First-principles data

According to binary-encounter-Bethe (BEB) theory on G0W0 levels//ωB97X-D3(BJ), gaseous N2 (name: nitrogen) (remark: not checked against measurements) has a total ionization cross section at an incident electron energy of 20 eV of 0.339 Å², a total ionization cross section at an incident electron energy of 30 eV of 1.29 Å², a total ionization cross section at an incident electron energy of 50 eV of 2.26 Å², a total ionization cross section at an incident electron energy of 70 eV of 2.61 Å², a total ionization cross section at an incident electron energy of 100 eV of 2.72 Å² and a total ionization cross section at an incident electron energy of 200 eV of 2.37 Å².